Simulation summary

## monoclinic Cu<sub>2</sub>GeS<sub>3</sub> in #9, Cu<sub>i</sub>
DFT-HSE06 results
remark: further charges may be stable
transition level (+/-) above E<sub>v</sub>: 1.17 eV
transition level (+/-) below E<sub>c</sub>: 0.03 eV

## Al<sub>17</sub>O<sub>21</sub>N<sub>3</sub> in #1, Fe<sub>Al</sub>, Wyck. 1a, frac. coords. 0.0 1.0 0.51
DFT-HSE06 results
acceptor level (0/-) above E<sub>v</sub>: 2.26 eV
acceptor level (0/-) below E<sub>c</sub>: 3.61 eV
double acceptor level (-/2-) above E<sub>v</sub>: 5.71 eV
double acceptor level (-/2-) below E<sub>c</sub>: 0.16 eV

## orthorhombic perovskite KCaF<sub>3</sub>, H<sub>i</sub>
DD-RSH-CAM results
transition level (+/-) above E<sub>v</sub>: 9.47 eV
transition level (+/-) below E<sub>c</sub>: 3.85 eV

## Zn<sub>4</sub>BeS<sub>5</sub> in #119, S<sub>Zn</sub>, at (0, 0, 0.41) on a 4e lattice site
r2SCAN with HSE06 band edges results
double acceptor level (-/2-) above E<sub>v</sub>: 2.10 eV
double acceptor level (-/2-) below E<sub>c</sub>: 1.65 eV

## orthorhombic Sb<sub>2</sub>O<sub>3</sub> in #56, H<sub>i</sub>
DFT-HSE06 results
transition level (+/-) above E<sub>v</sub>: 2.35 eV
transition level (+/-) below E<sub>c</sub>: 0.85 eV

## PbTeO3 in P41, N on O's site, site 4a at 0.06 0.88 0.95
r2SCAN with HSE06 band edges results
triple donor level (3+/2+) above E<sub>v</sub>: 0.69 eV
triple donor level (3+/2+) below E<sub>c</sub>: 3.13 eV

## Au(SeO<sub>3</sub>)Cl in #2, Cl<sub>i</sub>
DFT-HSE06 results
donor level (+/0) above E<sub>v</sub>: 1.90 eV
donor level (+/0) below E<sub>c</sub>: 0.86 eV
acceptor level (0/-) above E<sub>v</sub>: 2.37 eV
acceptor level (0/-) below E<sub>c</sub>: 0.39 eV

## cubic SrTiO3 in Pm-3m, Ta on Sr's site
DFT-HSE06 results
remark: The perfect crystal gains by a distortion that a defect or a carrier set off in another calculation, so it is probably unstable at 0 K, and these numbers are for the undistorted form
triple donor level (3+/2+) above E<sub>v</sub>: 3.27 eV
triple donor level (3+/2+) below E<sub>c</sub>: 0.06 eV